compound; space group; system; method; remark; result
bare Al(111); -; C atom (bonded to 2 O and C, and to Al of the surface) of intact adsorbed acetic acid, coverage 0.91 per nm²; r2SCAN ΔSCF on r2SCAN+rVV10 geometries; not checked against measurements; "core-level C 1s binding-energy shift (relative to C bonded to 2 O and C in gaseous AcOH, after adding the adsorbate-free surface's work function) -4.66 eV; initial-state part of the C 1s shift (relative to C bonded to 2 O and C in gaseous AcOH, after adding the adsorbate-free surface's work function) -0.79 eV; final-state (screening) part of the C 1s shift (relative to C bonded to 2 O and C in gaseous AcOH, after adding the adsorbate-free surface's work function) -3.87 eV"
hydroxylated monoclinic HfO2(-111), with 2.3 terminal OH and 2.3 bridging OH per nm²; -; C atom (bonded to 2 H, N and C) of intact adsorbed BuNH2, coverage 0.76 per nm²; HSE06 ΔSCF on r2SCAN+rVV10 geometries; not checked against measurements; core-level C 1s binding-energy shift (relative to C bonded to 2 H, N and C in gaseous BuNH2) -0.19 eV
α-cristobalite SiO2(101) with 4.9 single silanols per nm²; -; "C atom (in C16H41N4Nb; bonded to 2 H, N and C; C-N 1.46 Å, C-C 1.53 Å; one of 5 alike) of reacted Nb(NtBu)(NEt2)3 (turned into C16H41N4Nb (with H2 from the slab, on O)), coverage 0.61 per nm²"; HSE06 ΔSCF on r2SCAN+rVV10 geometries; "not checked against measurements; other products may be lower"; core-level C 1s binding-energy shift (relative to C bonded to 2 H, N and C in gaseous Nb(NtBu)(NEt2)3) 0.78 eV
bare Ir(111) slab; -; "C atom (in C14H17Ru; bonded to 3 H and C; 3.3 Å above the adsorbate-free surface's top heavy atom) of reacted Ru(EtCp)2 (split into C14H17Ru (on Ir) and H (on Ir)), adsorption density 0.98 nm⁻²"; r2SCAN ΔSCF on r2SCAN+rVV10 geometries; "not checked against measurements; other products may be lower"; "core-level C 1s binding-energy shift (relative to C bonded to 3 H and C in gaseous Ru(EtCp)2, after adding the adsorbate-free surface's work function) -0.43 eV; initial-state part of the C 1s shift (relative to C bonded to 3 H and C in gaseous Ru(EtCp)2, after adding the adsorbate-free surface's work function) 1.51 eV; final-state (screening) part of the C 1s shift (relative to C bonded to 3 H and C in gaseous Ru(EtCp)2, after adding the adsorbate-free surface's work function) -1.94 eV"
TaN(100) (cubic, clean, distorted); -; "C atom (bonded to 3 H and Si, and to Ta of the surface; one of 2 alike) of intact adsorbed SiMe3(NHSiMe3), adsorption density 0.65 nm⁻²"; RPBE ΔSCF on r2SCAN+rVV10 geometries; "not checked against measurements; the thin slab distorts; the surface is metastable, as it has a lower form; the slab is probably too thin, so it may be 0.4 eV off; at best metastable, as a reacted form is lower; the hole is probably overscreened in this small cell"; core-level C 1s binding-energy shift (relative to C bonded to 3 H and Si in gaseous SiMe3(NHSiMe3), after adding the adsorbate-free surface's work function) -1.05 eV
bare Mo(110) slab; -; C atom (bonded to H, O and C, and to Mo of the surface) of intact adsorbed benzaldehyde, adsorption density 0.89 nm⁻²; r2SCAN ΔSCF on r2SCAN+rVV10 geometries; not checked against measurements; "core-level C 1s binding-energy shift (relative to C bonded to H, O and C in gaseous benzaldehyde, after adding the adsorbate-free surface's work function) -2.68 eV; initial-state part of the C 1s shift (relative to C bonded to H, O and C in gaseous benzaldehyde, after adding the adsorbate-free surface's work function) 0.73 eV; final-state (screening) part of the C 1s shift (relative to C bonded to H, O and C in gaseous benzaldehyde, after adding the adsorbate-free surface's work function) -3.41 eV"
diamond-cubic Ge; -; C_{Ge}-Sb_{Ge} pair, at the measured lattice, charge +1, atom: C with 3 Ge at 2.10 Å and 1 Sb at 2.27 Å, part of the defect; PBEsol ΔSCF on r2SCAN geometries; "such values missed their lab check; one k-point can split like atoms by about 0.3 eV; less sure, as charge may have moved towards the hole"; core-level C 1s binding-energy shift (relative to C on Ge's site at charge 0) 0.32 eV
clean (110)-oriented NiAl surface; -; "C atom (bonded to 3 H and N; one of 8 alike) of intact adsorbed Hf(NMe2)4, adsorption density 1.08 nm⁻²"; RPBE ΔSCF on r2SCAN+rVV10 geometries; not checked against measurements; core-level C 1s binding-energy shift (relative to C bonded to 3 H and N in gaseous Hf(NMe2)4, after adding the adsorbate-free surface's work function) -0.82 eV
4H-SiC; P63mc; interstitial C next to interstitial H, 4H polytype, charge -1, on the C site with 4 Si at 1.88 to 1.90 Å, atom: C with 1 C at 1.47 Å and 3 Si at 1.76 to 1.94 Å, bonded to the defect's own C; PBEsol ΔSCF on r2SCAN geometries; such values missed their lab check; "core-level C 1s binding-energy shift (relative to the same site in the perfect crystal) -1.33 eV; core-level C 1s binding-energy shift (relative to the mean over C's sites in the perfect crystal) -1.36 eV"
4H-SiC/SiO2 heterostructure formed on the polar faces; -; "C atom (bonded to 4 Si at 1.79 to 1.86 Å; 2.7 Å from the defect's centre; 1.6 Å into the 4H-SiC from the interface at the Si face (0001) of 4H-SiC) at interstitial H (charge 0; spin moment 1 μB; 0.6 Å into the amorphous SiO2 from the interface at the Si face (0001) of 4H-SiC) in a stack"; HSE06 ΔSCF; "atoms' shifts narrowly missed their lab check; one small model of the interface; the mean of any spin-split line"; core-level C 1s binding-energy shift (relative to the mean line inside the 4H-SiC without the defect) -0.71 eV
monoclinic Ga2O3; -; C_{O}-Ga_{i} pair, charge +3, on the Ga site with 4 O at 1.84 to 1.87 Å and the O site with 3 Ga at 1.84 to 1.94 Å, atom: C with 1 O at 1.56 Å and 3 Ga at 1.91 to 2.01 Å, part of the defect; r2SCAN ΔSCF; "such values missed their lab check; less sure, as charge may have moved towards the hole"; "core-level C 1s binding-energy shift (relative to interstitial C at charge +4) -7.29 eV; final-state (screening) part of the C 1s shift (relative to interstitial C at charge +4) -1.00 eV"
bare TiN(100); -; "C atom (in CH3O2S; bonded to 3 H and S) of reacted MeSO3H (split into CH3O2S (on Ti) and OH (on Ti)), coverage 0.86 per nm²"; r2SCAN ΔSCF on r2SCAN+rVV10 geometries; "not checked against measurements; other products may be lower; the hole is probably overscreened in this small cell"; "core-level C 1s binding-energy shift (relative to C bonded to 3 H and S in gaseous MeSO3H, after adding the adsorbate-free surface's work function) -3.33 eV; final-state (screening) part of the C 1s shift (relative to C bonded to 3 H and S in gaseous MeSO3H, after adding the adsorbate-free surface's work function) -2.21 eV"
clean (010)-oriented NiSi surface (Pnma convention, b shorter than a and c); -; "C atom (in C5CrO5; bonded to O and Cr, and to Ni of the surface) of reacted Cr(CO)6 (split into C5CrO5 (on Ni and Si) and CO (on Ni)), adsorption density 0.89 nm⁻²"; r2SCAN ΔSCF on r2SCAN+rVV10 geometries; "not checked against measurements; the thin slab distorts; the surface is metastable, as it has a lower form; other products may be lower"; "core-level C 1s binding-energy shift (relative to C bonded to O and Cr in gaseous Cr(CO)6, after adding the adsorbate-free surface's work function) -2.99 eV; initial-state part of the C 1s shift (relative to C bonded to O and Cr in gaseous Cr(CO)6, after adding the adsorbate-free surface's work function) -0.16 eV; final-state (screening) part of the C 1s shift (relative to C bonded to O and Cr in gaseous Cr(CO)6, after adding the adsorbate-free surface's work function) -2.83 eV"
bare β-Si3N4(0001); -; "C atom (in C3H9Si; bonded to 3 H and Si; C-Si 1.86 Å) of the adsorbed product of the step SiMe3(NMe2) → SiMe3* + NMe2*, coverage 0.67 per nm²"; PBEsol ΔSCF on r2SCAN+rVV10 geometries; "not checked against measurements; the surface is metastable, as it has a lower form; the product may have lower forms"; core-level C 1s binding-energy shift (relative to C bonded to 3 H and Si in gaseous SiMe3(NMe2)) -0.52 eV
Ru(0001) surface with a monolayer of hydrogen adsorbed at fcc hollow sites; -; "C atom (in C11H24N3Zr, which has no bond to the surface; bonded to 3 H and N; C-N 1.44 Å) of reacted ZrCp(NMe2)3 (turned into C11H24N3Zr (with H from the slab, with no bond to the surface)), adsorption density 0.99 nm⁻²"; RPBE ΔSCF on r2SCAN+rVV10 geometries; "not checked against measurements; other products may be lower; the hole is probably overscreened in this small cell; a charge-transfer final state, so the main line may lie higher"; core-level C 1s binding-energy shift (relative to C bonded to 3 H and N in gaseous ZrCp(NMe2)3, after adding the adsorbate-free surface's work function) 0.48 eV
clean amorphous InGaZnO4 surface; -; C atom (bonded to 2 H and C, and to Ga of the surface) of intact adsorbed C2H4, adsorption density 0.86 nm⁻²; HSE06 ΔSCF on r2SCAN+rVV10 geometries; "not checked against measurements; one small patch, and a learned potential made the glass; a bond of the surface opens"; core-level C 1s binding-energy shift (relative to C bonded to 2 H and C in gaseous C2H4) -1.30 eV
clean (110)-oriented RuAl surface; -; "C atom (bonded to 2 H and C, and to 2 Ru of the surface; one of 2 alike) of intact adsorbed (2,4-dimethylpentadienyl)(ethylcyclopentadienyl)ruthenium, adsorption density 1.00 nm⁻²"; PBEsol ΔSCF on r2SCAN+rVV10 geometries; "not checked against measurements; partly dissociated, with a bond stretched by over 18%"; core-level C 1s binding-energy shift (relative to C bonded to 2 H, C and Ru in gaseous Ru(EtCp)(dmpd), after adding the adsorbate-free surface's work function) -0.05 eV
Si0.5Ge0.5(100)(2×1) surface with one hydrogen atom bonded to each end of every dimer; -; "C atom (in C5H9O2; bonded to H and 2 C) of reacted acetylacetone (enol) (turned into C5H9O2 (with H from the slab, on Si)), adsorption density 0.82 nm⁻²"; HSE06 ΔSCF on r2SCAN+rVV10 geometries; "not checked against measurements; one random arrangement of the alloy; other products may be lower"; core-level C 1s binding-energy shift (relative to C bonded to H and 2 C in gaseous Hacac) -1.79 eV
bare C54-TiSi2(001); -; "C atom (in C8H21N2Si; bonded to N and 3 C; one of 2 alike) of reacted SiH2(NHtBu)2 (split into C8H21N2Si (on Si and Ti) and H (on Si)), coverage 0.64 per nm²"; PBEsol ΔSCF on r2SCAN+rVV10 geometries; "not checked against measurements; the thin slab distorts; the surface is metastable, as it has a lower form; other products may be lower; the hole is probably overscreened in this small cell"; core-level C 1s binding-energy shift (relative to C bonded to N and 3 C in gaseous SiH2(NHtBu)2, after adding the adsorbate-free surface's work function) -0.80 eV
CoSi2(111) (bare, Si-Co-Si termination); -; "C atom (in C4F5; bonded to 2 F and C, and to Si of the surface; one of 2 alike) of reacted hexafluorobutadiene (split into C4F5 (on Co and Si) and F (on Si)), adsorption density 0.91 nm⁻²"; RPBE ΔSCF on r2SCAN+rVV10 geometries; "not checked against measurements; other products may be lower"; core-level C 1s binding-energy shift (relative to C bonded to 2 F and C in gaseous C4F6, after adding the adsorbate-free surface's work function) -3.41 eV
OH-terminated amorphous Ta2O5 (4.7 OH nm⁻²); -; "C atom (in C6H18N3Ti; bonded to 3 H and N; one of 6 alike) of the adsorbed product of the step O-H* + Ti(NMe2)4 → O-Ti(NMe2)3* + HNMe2, adsorption density 0.79 nm⁻²"; PBEsol ΔSCF on r2SCAN+rVV10 geometries; "not checked against measurements; one small patch, and a learned potential made the glass; the surface is metastable, as it has a lower form; the product may have lower forms"; core-level C 1s binding-energy shift (relative to C bonded to 3 H and N in gaseous Ti(NMe2)4) -0.85 eV
clean (110)-oriented InP surface; -; "C atom (in C2H6N; bonded to 3 H and N; one of 2 alike) of the adsorbed product of the step SiMe3(NMe2) → SiMe3* + NMe2*, adsorption density 0.68 nm⁻²"; r2SCAN ΔSCF on r2SCAN+rVV10 geometries; "not checked against measurements; the product may have lower forms"; "core-level C 1s binding-energy shift (relative to C bonded to 3 H and N in gaseous SiMe3(NMe2)) -1.57 eV; initial-state part of the C 1s shift (relative to C bonded to 3 H and N in gaseous SiMe3(NMe2)) 0.01 eV; final-state (screening) part of the C 1s shift (relative to C bonded to 3 H and N in gaseous SiMe3(NMe2)) -1.58 eV"
Si(111) slab with every first-layer Si singly terminated by H; -; "C atom (in C2H5; bonded to 2 H and C, and to Si of the surface) of reacted C2H4 (turned into C2H5 (with H from the slab, on Si)), adsorption density 0.87 nm⁻²"; HSE06 ΔSCF on r2SCAN+rVV10 geometries; "not checked against measurements; other products may be lower"; core-level C 1s binding-energy shift (relative to C bonded to 2 H and C in gaseous C2H4) -2.05 eV
OH-terminated amorphous Al2O3 (7.2 OH nm⁻²); -; "C atom (bonded to 3 H and N; one of 6 alike) of intact adsorbed SiH(NMe2)3, adsorption density 0.90 nm⁻²"; PBEsol ΔSCF on r2SCAN+rVV10 geometries; "not checked against measurements; one small patch, and a learned potential made the glass; the surface is metastable, as it has a lower form"; core-level C 1s binding-energy shift (relative to C bonded to 3 H and N in gaseous SiH(NMe2)3) 0.08 eV